Simulation summary

deposition of Mo(s) from MoF5(g) and 5/4 CH3OH(g), releasing 5/4 CO(g) and 5 HF(g) by ωB97M-V with measured sublimation enthalpies (remark: this method missed its lab check) -> reaction enthalpy at 298 K 0.66 eV